First-principles data

Task: estimate the DFT-r2SCAN result for Sc3Ni4Sn4 in Immm.
Answer: ⟨V_Bader⟩(Sc) 11.9 Å³, ⟨V_Bader⟩(Ni) 16.7 Å³ and ⟨V_Bader⟩(Sn) 23.9 Å³

Q: What does r²SCAN+U give for Ce4WO10 in #87?
A: The ⟨V_Bader⟩(Ce) is 14.8 Å³, the ⟨V_Bader⟩(W) is 11.7 Å³ and the ⟨V_Bader⟩(O) is 12.0 Å³.

Task: estimate the r²SCAN+U result for LiCuNiF6 in #102.
Answer: ⟨V_Bader⟩(Li) 2.9 Å³, ⟨V_Bader⟩(Cu) 7.1 Å³, ⟨V_Bader⟩(Ni) 8.5 Å³ and ⟨V_Bader⟩(F) 12.5 Å³

Q: What does DFT-r2SCAN give for Cu2GeO3 in #44?
A: The ⟨V_Bader⟩(Cu) is 12.5 Å³, the ⟨V_Bader⟩(Ge) is 8.0 Å³ and the ⟨V_Bader⟩(O) is 12.7 Å³.

Q: What does DFT-r2SCAN give for Sc2RhIrIn4 in #38?
A: The ⟨V_Bader⟩(Sc) is 12.3 Å³, the ⟨V_Bader⟩(Rh) is 23.1 Å³, the ⟨V_Bader⟩(Ir) is 25.9 Å³ and the ⟨V_Bader⟩(In) is 22.3 Å³.

Q: What does DFT-r2SCAN give for ThHfCo2H6 in R-3m?
A: The ⟨V_Bader⟩(Th) is 19.7 Å³, the ⟨V_Bader⟩(Hf) is 12.4 Å³, the ⟨V_Bader⟩(Co) is 14.1 Å³ and the ⟨V_Bader⟩(H) is 5.3 Å³.

Q: What does r²SCAN+U+rVV10 give for Rb4MnBr7 in #12?
A: The ⟨V_Bader⟩(Rb) is 28.7 Å³, the ⟨V_Bader⟩(Mn) is 10.8 Å³ and the ⟨V_Bader⟩(Br) is 39.7 Å³.

Q: What does r²SCAN+rVV10 give for Hf3Te4S2 in #156?
A: The ⟨V_Bader⟩(Hf) is 13.9 Å³, the ⟨V_Bader⟩(Te) is 37.5 Å³ and the ⟨V_Bader⟩(S) is 29.6 Å³.

Q: What does DFT-r2SCAN give for CrIr3 in #194?
A: The ⟨V_Bader⟩(Cr) is 8.7 Å³ and the ⟨V_Bader⟩(Ir) is 15.3 Å³.

Task: estimate the DFT-r2SCAN result for La2MgZnSe5 in Cmc21.
Answer: ⟨V_Bader⟩(La) 21.7 Å³, ⟨V_Bader⟩(Mg) 6.2 Å³, ⟨V_Bader⟩(Zn) 13.6 Å³ and ⟨V_Bader⟩(Se) 31.4 Å³

Task: estimate the r²SCAN+U result for Fe6O5F7 in #1.
Answer: ⟨V_Bader⟩(Fe) 8.0 Å³, ⟨V_Bader⟩(O) 13.3 Å³ and ⟨V_Bader⟩(F) 12.3 Å³

Q: What does r²SCAN+rVV10 give for CsLiSbCl6 in #149?
A: The ⟨V_Bader⟩(Cs) is 38.7 Å³, the ⟨V_Bader⟩(Li) is 3.6 Å³, the ⟨V_Bader⟩(Sb) is 15.3 Å³ and the ⟨V_Bader⟩(Cl) is 33.1 Å³.

Q: What does r²SCAN+rVV10 give for VTe2 in C2/m?
A: The ⟨V_Bader⟩(V) is 11.4 Å³ and the ⟨V_Bader⟩(Te) is 33.0 Å³.

Task: estimate the DFT-r2SCAN result for Mg14CoGa in #38.
Answer: ⟨V_Bader⟩(Mg) 13.5 Å³, ⟨V_Bader⟩(Co) 50.0 Å³ and ⟨V_Bader⟩(Ga) 43.9 Å³

Q: What does DFT-r2SCAN give for SrMgZn2Al2 in #164?
A: The ⟨V_Bader⟩(Sr) is 20.7 Å³, the ⟨V_Bader⟩(Mg) is 6.5 Å³, the ⟨V_Bader⟩(Zn) is 28.5 Å³ and the ⟨V_Bader⟩(Al) is 21.9 Å³.

Q: What does DFT-r2SCAN give for Sc2PtSi in #11?
A: The ⟨V_Bader⟩(Sc) is 11.1 Å³, the ⟨V_Bader⟩(Pt) is 28.5 Å³ and the ⟨V_Bader⟩(Si) is 24.3 Å³.

Q: What does DFT-r2SCAN give for MnRhAu2 in #123?
A: The ⟨V_Bader⟩(Mn) is 10.7 Å³, the ⟨V_Bader⟩(Rh) is 16.2 Å³ and the ⟨V_Bader⟩(Au) is 18.1 Å³.

Q: What does DFT-r2SCAN give for CuP3O9 in #9?
A: The ⟨V_Bader⟩(Cu) is 7.4 Å³, the ⟨V_Bader⟩(P) is 2.8 Å³ and the ⟨V_Bader⟩(O) is 15.1 Å³.

Q: What does r²SCAN+rVV10 give for KAgBeBr4 in #11?
A: The ⟨V_Bader⟩(K) is 21.8 Å³, the ⟨V_Bader⟩(Ag) is 20.6 Å³, the ⟨V_Bader⟩(Be) is 2.1 Å³ and the ⟨V_Bader⟩(Br) is 36.0 Å³.

Q: What does DFT-r2SCAN give for filled skutterudite LaFe4Sb12?
A: The ⟨V_Bader⟩(La) is 22.6 Å³, the ⟨V_Bader⟩(Fe) is 13.4 Å³ and the ⟨V_Bader⟩(Sb) is 25.8 Å³.

Q: What does r²SCAN+U+rVV10 give for Rb2MoOBr5 in I4mm?
A: The ⟨V_Bader⟩(Rb) is 28.7 Å³, the ⟨V_Bader⟩(Mo) is 12.2 Å³, the ⟨V_Bader⟩(O) is 20.9 Å³ and the ⟨V_Bader⟩(Br) is 36.7 Å³.

Task: estimate the DFT-r2SCAN result for Ba10LaBi9O30 in #2.
Answer: ⟨V_Bader⟩(Ba) 24.0 Å³, ⟨V_Bader⟩(La) 17.6 Å³, ⟨V_Bader⟩(Bi) 14.3 Å³ and ⟨V_Bader⟩(O) 14.9 Å³

Task: estimate the DFT-r2SCAN result for Sm3Ru in Pnma.
Answer: ⟨V_Bader⟩(Sm) 26.4 Å³ and ⟨V_Bader⟩(Ru) 33.5 Å³

Q: What does DFT-r2SCAN give for YPt7Sn2Ge2 in #139?
A: The ⟨V_Bader⟩(Y) is 12.0 Å³, the ⟨V_Bader⟩(Pt) is 21.5 Å³, the ⟨V_Bader⟩(Sn) is 21.2 Å³ and the ⟨V_Bader⟩(Ge) is 16.7 Å³.